DFT results

r2SCAN+rVV10 run on polar orthorhombic HfO₂ (space group 29) with cation-site Y at 6.25% and compensating O vacancies on 1.56% of the O sublattice, (111) layer under equibiaxial strain of -1%, one Hf₃₀Y₂O₆₃ special quasi-random cell, domain-wall-free switching through Pbcm with oxygen displaced across the cation layers finished: mean travel of the anions relative to the cations = 0.690 Å, effective charge of an anion over its travel = -2.03 e